Calculated properties

* CaPd3B (P4mm): HSE06 average DOS within approximately ±0.2 eV of the Fermi level 0.363 states/eV per atom, shear modulus (VRH average) 23.43 GPa, Young's modulus (Voigt–Reuss–Hill average) 66.22 GPa, elastic stiffness c11 174.5 GPa, elastic stiffness c12 91.30 GPa, elastic stiffness c13 110.7 GPa
* Ba$_{2}$CuO$_{2}$F (R-3m), ε$_{biax}$ = +2% in the (0001) plane: HSE06 computed lowest direct bandgap 3.731 eV
* Y$_{6}$CN$_{2}$O$_{3}$ (C2/m): SevenNet-0 (machine-learned potential) volume 15 Å3/atom
* Pt2SeS (Fmmm): HISS volume 20 Å3/atom
* rhombohedral double perovskite La$_{2}$MnNiO$_{6}$: mBEEF E$_{form}$ -2.9 eV per atom
* NaAgCdSnS$_{4}$ (I-4), in the NaAgZnSnS$_{4}$ lattice: GGA-PBEsol (remark: doubtful) one-third of the trace of the high-frequency dielectric tensor 6.337, mean long-wavelength refractive index 2.517
* CaSrSb$_{2}$As$_{2}$ (Pm): TM average DOS within approximately ±0.2 eV of the Fermi level 0.267 states/eV per atom
* vanadium phosphide (I4$_{1}$md): r²SCAN (remark: without LO-TO splitting) highest Γ-point phonon frequency 408 cm-1